Task: estimate the r²SCAN result for TiMnAu4 (P4/mmm).
Answer: plasma frequency 4.00 eV, rms Fermi velocity 4.91 ×10⁵ m/s, resistivity times mean free path 17.3 ×10⁻¹⁶ Ω m², lowest plasma frequency 3.75 eV, highest plasma frequency 4.12 eV and resistivity times mean free path along best axis 15.9 ×10⁻¹⁶ Ω m²

Q: What does r²SCAN give for Co3CrNi4 (I4/mmm, no. 139)?
A: The plasma frequency is 4.14 eV, the rms Fermi velocity is 3.14 ×10⁵ m/s, the resistivity times mean free path is 10.6 ×10⁻¹⁶ Ω m², the lowest plasma frequency is 3.59 eV, the highest plasma frequency is 4.39 eV and the resistivity times mean free path along best axis is 9.31 ×10⁻¹⁶ Ω m².